Computed values

monoclinic HfO2 (space group P21/c), C on O's site next to Si on Hf's site, charge +1, spin 1/2, on the O site with 4 Hf at a mean 2.20 Å, about C1 symmetry, nucleus: O with 1 C at 1.44 Å and 3 Hf at 2.12 to 2.37 Å, 1.44 Å from the atom with the most spin by HSE06 hybrid DFT (remark: this charge is never the stable one) → smallest-magnitude principal value of the ¹⁷O hyperfine tensor 4.38 MHz, oxygen-17 hyperfine interaction tensor eigenvalue with the middle absolute value 6.76 MHz, ¹⁷O HFC principal value A_ii (greatest in magnitude) -51.5 MHz, core contribution to the ¹⁷O Fermi contact term 14.5 MHz
alpha-quartz SiO₂ (space group P3₂21), chromium-on-silicon substitution, charge -1, spin 3/2, about C2 symmetry, nucleus: O with 2 Si at 1.61 to 1.63 Å, 4.4 Å from the atom with the most spin, mean of 2 alike by HSE06 hybrid DFT → smallest-magnitude principal value of the ¹⁷O hyperfine tensor -0.34 MHz, oxygen-17 hyperfine interaction tensor eigenvalue with the middle absolute value -0.39 MHz, ¹⁷O HFC principal value A_ii (greatest in magnitude) -0.97 MHz, core contribution to the ¹⁷O Fermi contact term 0.05 MHz
beta-Ga₂O₃, oxygen self-interstitial neighboring an aluminum-on-gallium substitution, charge -1, spin 1/2, on the Ga site with 6 O at a mean 2.00 Å, about C1 symmetry, nucleus: O with 1 Al at 1.81 Å and 2 Ga at 1.88 to 1.93 Å, 2.12 Å from the atom with the most spin by HSE06 hybrid DFT (remark: this charge is never the stable one) → smallest-magnitude principal value of the ¹⁷O hyperfine tensor -25.7 MHz, oxygen-17 hyperfine interaction tensor eigenvalue with the middle absolute value -26.7 MHz, ¹⁷O HFC principal value A_ii (greatest in magnitude) -120 MHz, core contribution to the ¹⁷O Fermi contact term 25.9 MHz
bixbyite In₂O₃ (space group Ia-3), nitrogen interstitial defect, charge 0, spin 1/2, about C1 symmetry, nucleus: O with 4 In at 2.14 to 2.25 Å, 2.78 Å from the atom with the most spin by HSE06 hybrid DFT → smallest-magnitude principal value of the ¹⁷O hyperfine tensor -3.14 MHz, oxygen-17 hyperfine interaction tensor eigenvalue with the middle absolute value -3.44 MHz, ¹⁷O HFC principal value A_ii (greatest in magnitude) -13.6 MHz, core contribution to the ¹⁷O Fermi contact term 2.48 MHz
Si2N2O (space group Cmc21), Al on Si's site, charge +1, spin 1, about C1 symmetry, nucleus: O with 2 Si at 1.60 to 1.64 Å, 2.65 Å from the atom with the most spin, mean of 2 alike by HSE06 hybrid DFT → smallest-magnitude principal value of the ¹⁷O hyperfine tensor -2.83 MHz, oxygen-17 hyperfine interaction tensor eigenvalue with the middle absolute value -2.96 MHz, ¹⁷O HFC principal value A_ii (greatest in magnitude) -10.7 MHz, core contribution to the ¹⁷O Fermi contact term 2.00 MHz
α-Al2O3 (space group R-3c), Mg on Al's site next to a vacancy of O, charge 0, spin 1/2, about C1 symmetry, nucleus: O with 4 Al at 1.87 to 1.99 Å, 1.94 Å from the atom with the most spin by HSE06 hybrid DFT → smallest-magnitude principal value of the ¹⁷O hyperfine tensor -14.1 MHz, oxygen-17 hyperfine interaction tensor eigenvalue with the middle absolute value -14.1 MHz, ¹⁷O HFC principal value A_ii (greatest in magnitude) -27.5 MHz, core contribution to the ¹⁷O Fermi contact term 3.25 MHz
ordered Hf₀.₅Zr₀.₅O₂ (space group Pc), magnesium-on-hafnium substitution, polar orthorhombic phase, Hf and Zr in alternate (001) planes, charge -1, spin 1/2, about C1 symmetry, nucleus: O with 2 Zr at 2.05 to 2.14 Å and 1 Hf at 2.14 Å, 2.79 Å from the atom with the most spin by HSE06 hybrid DFT → smallest-magnitude principal value of the ¹⁷O hyperfine tensor -1.17 MHz, oxygen-17 hyperfine interaction tensor eigenvalue with the middle absolute value -1.27 MHz, ¹⁷O HFC principal value A_ii (greatest in magnitude) -13.3 MHz, core contribution to the ¹⁷O Fermi contact term 3.14 MHz
anatase TiO₂ (space group I4₁/amd), copper-on-titanium substitution, charge 0, spin 3/2, about C2v symmetry, nucleus: O with 1 Cu at 2.02 Å and 2 Ti at 2.10 Å, 2.02 Å from the atom with the most spin by HSE06 hybrid DFT (remark: a lower, rearranged state exists) → smallest-magnitude principal value of the ¹⁷O hyperfine tensor -1.57 MHz, oxygen-17 hyperfine interaction tensor eigenvalue with the middle absolute value 22.9 MHz, ¹⁷O HFC principal value A_ii (greatest in magnitude) -109 MHz, core contribution to the ¹⁷O Fermi contact term 44.2 MHz
InGaZnO₄ (space group P2/m), selenium-on-oxygen substitution, Ga and Zn ordered in rows, charge +3, spin 1/2, on the O site with 1 Ga and 3 In at a mean 2.15 Å, about C1 symmetry, nucleus: O with 1 Se at 1.84 Å, 1 Ga at 1.93 Å and 1 Zn at 2.11 Å, 1.84 Å from the atom with the most spin by HSE06 hybrid DFT (remark: this charge is never the stable one) → smallest-magnitude principal value of the ¹⁷O hyperfine tensor 3.32 MHz, oxygen-17 hyperfine interaction tensor eigenvalue with the middle absolute value 6.40 MHz, ¹⁷O HFC principal value A_ii (greatest in magnitude) -18.2 MHz, core contribution to the ¹⁷O Fermi contact term 4.66 MHz
MgO (space group Fm-3m), N on O's site, charge +2, spin 1/2, about C2v symmetry, nucleus: O with 6 Mg at 2.10 to 2.16 Å, 2.72 Å from the atom with the most spin, mean of 4 alike by HSE06 hybrid DFT (remark: this charge is never the stable one) → smallest-magnitude principal value of the ¹⁷O hyperfine tensor 1.25 MHz, oxygen-17 hyperfine interaction tensor eigenvalue with the middle absolute value 1.36 MHz, ¹⁷O HFC principal value A_ii (greatest in magnitude) -11.5 MHz, core contribution to the ¹⁷O Fermi contact term 3.30 MHz
monoclinic ZrO₂, iron-on-zirconium substitution, charge -1, spin 5/2, about C1 symmetry, nucleus: O with 3 Zr at 2.12 to 2.20 Å and 1 Fe at 2.34 Å, 2.34 Å from the atom with the most spin by HSE06 hybrid DFT → smallest-magnitude principal value of the ¹⁷O hyperfine tensor -4.35 MHz, oxygen-17 hyperfine interaction tensor eigenvalue with the middle absolute value -4.45 MHz, ¹⁷O HFC principal value A_ii (greatest in magnitude) -9.65 MHz, core contribution to the ¹⁷O Fermi contact term 1.04 MHz
cubic Y2O3 (space group Ia-3), vacancy of O, charge -1, spin 1/2, about C1 symmetry, nucleus: O with 4 Y at 2.24 to 2.30 Å, 4.32 Å from the atom with the most spin by HSE06 hybrid DFT → smallest-magnitude principal value of the ¹⁷O hyperfine tensor -7.69 MHz, oxygen-17 hyperfine interaction tensor eigenvalue with the middle absolute value -7.95 MHz, ¹⁷O HFC principal value A_ii (greatest in magnitude) -13.2 MHz, core contribution to the ¹⁷O Fermi contact term 1.12 MHz
antiferrodistortive SrTiO₃, copper-on-titanium substitution, charge -2, spin 1/2, about C1 symmetry, nucleus: O with 1 Ti at 1.80 Å, 1 Cu at 2.07 Å and 4 Sr at 2.60 to 2.87 Å, 2.07 Å from the atom with the most spin by HSE06 hybrid DFT (remark: some of the distortion may be the host's own) → smallest-magnitude principal value of the ¹⁷O hyperfine tensor -16.8 MHz, oxygen-17 hyperfine interaction tensor eigenvalue with the middle absolute value -16.9 MHz, ¹⁷O HFC principal value A_ii (greatest in magnitude) -31.3 MHz, core contribution to the ¹⁷O Fermi contact term 3.34 MHz
HfSiO4 (space group I41/amd), Si on Hf's site, charge -1, spin 1/2, about C1 symmetry, nucleus: O with 2 Si at 1.66 to 1.74 Å and 1 Hf at 2.29 Å, 1.74 Å from the atom with the most spin by HSE06 hybrid DFT → smallest-magnitude principal value of the ¹⁷O hyperfine tensor -58.4 MHz, oxygen-17 hyperfine interaction tensor eigenvalue with the middle absolute value -59.0 MHz, ¹⁷O HFC principal value A_ii (greatest in magnitude) -82.1 MHz, core contribution to the ¹⁷O Fermi contact term 5.05 MHz
quartz-type GeO₂, hydrogen interstitial defect, charge 0, spin 1/2, about C1 symmetry, nucleus: O with 2 Ge at 1.74 to 1.76 Å, 3.17 Å from the atom with the most spin by HSE06 hybrid DFT (remark: this charge is never the stable one) → smallest-magnitude principal value of the ¹⁷O hyperfine tensor -19.3 MHz, oxygen-17 hyperfine interaction tensor eigenvalue with the middle absolute value -19.6 MHz, ¹⁷O HFC principal value A_ii (greatest in magnitude) -22.5 MHz, core contribution to the ¹⁷O Fermi contact term 0.04 MHz